{"compound": "gas-phase dissociation PhEt → C8H9 (SMILES C[CH]c1ccccc1) + H", "system": "parent molecule: ethylbenzene", "method": "r²SCAN-D4//ωB97X-D3(BJ)", "remark": "not checked against measurements", "bond dissociation energy at 0 K [eV]": 3.43}
{"compound": "a shorted capacitor of wurtzite GaN (0001) between MoSi2(110) electrodes", "system": "8 cation planes thick, tetragonal MoSi2 strained to fit the film, single domain", "method": "r²SCAN+rVV10", "remark": "not checked against measurements", "lower principal strain of the electrode to fit the film (positive if tensile) [%]": 5.5, "higher principal strain of the electrode to fit the film (positive if tensile) [%]": 5.8}
{"compound": "bare Mo(110)", "system": "N atom (bonded to H and 2 C, and to Mo of the surface) of intact adsorbed imidazole, coverage 0.89 per nm²", "method": "RPBE ΔSCF on r²SCAN+rVV10 geometries", "remark": "its lab check passed, but had no case like this", "core-level N 1s binding energy (from the Fermi level, calibrated to one measured line) [eV]": 399.77}
{"compound": "gas-phase reaction SeMe(iBu) → SeMe + iBu", "method": "a collision-limit estimate on CCSD(T)//PBE0-D3(BJ)", "remark": "not checked against measurements", "log10 of an upper bound on the high-pressure rate constant in s⁻¹ (200 °C)": -9.9, "log10 of an upper bound on the high-pressure rate constant in s⁻¹ (300 °C)": -4.8, "log10 of an upper bound on the high-pressure rate constant in s⁻¹ (400 °C)": -1.2}
{"compound": "α-quartz SiO₂", "space_group": "P3₂21", "system": "Zr_Si-S_O associate, charge 0, atom: S with 1 Si at 2.05 Å and 1 Zr at 2.40 Å, part of the defect", "method": "PBEsol ΔSCF on r²SCAN geometries", "remark": "such values missed their lab check, which had only other elements", "core-level S 2p binding-energy shift (relative to S on O's site at charge 0) [eV]": -0.59}
{"compound": "non-crystalline In-Zn oxide of metal composition In:Zn = 1:1", "system": "Zn atom (bonded to 5 O at 1.91 to 2.45 Å), non-defective cell, melt-quench realization 2", "method": "HSE06 on r²SCAN geometries", "remark": "such values missed their lab check; a learned potential made the glass", "quadrupole coupling C_Q of ⁶⁷Zn [MHz]": 22.8}
{"compound": "Ge(100)-(2×1), with one H on each dimer atom", "system": "etch step (*Ge)GeF3 + HF(g) + HF(g) → *GeH + GeF4(g) + HF(g) (HF breaking the last Ge-Ge back bond, with a second HF as the proton's relay; once the site has reacted with 2 HF), 1.28 nm² cell", "method": "HSE06-D3(BJ)//r²SCAN+rVV10", "remark": "r2SCAN+rVV10 missed its lab check on barriers; a barrierless path may exist; a better way to the gas may need less; other bonds change too; the products lie above the transition state; the saddle covers only part of the step", "overall barrier (largest rise from any state to a later one, desorption included) [eV]": 2.37}
{"compound": "4H-SiC", "space_group": "P63mc", "system": "B on C's site next to B on C's site, 4H polytype, charge +1, spin 1/2, on the quasi-cubic site of C and the quasi-cubic site of C, about C1 symmetry, nucleus: B with 4 Si at 1.94 to 2.12 Å, part of the defect, 2.68 Å from the atom with the most spin", "method": "HSE06 hybrid DFT", "remark": "probably depends on the cell's size; in a test radical the isotropic part was over 25% off the all-electron value", "isotropic ¹¹B hyperfine coupling a [MHz]": 6.76, "axial ¹¹B hyperfine coupling b (A∥ = a + 2b) [MHz]": 8.05}